Computed values

r2SCAN+rVV10 gives MoCl5 adsorbed on a full inhibitor layer of CF3COOH (bound by CF3COOH + OH* → C2O2F3* + H2O; 3.4 per nm²) on OH-terminated amorphous SiO2 (4.1 OH nm⁻²) (1.45 nm² periodic slab model) (remark: one patch of a glass that a learned potential made; the slab has a lower form) a shortest distance from the molecule's Mo to an inhibitor's O of 2.31 Å, a height of the precursor's Mo above the undisturbed layer's top heavy atom of -0.4 Å and a net Bader charge of the adsorbed molecule of 0.00 e.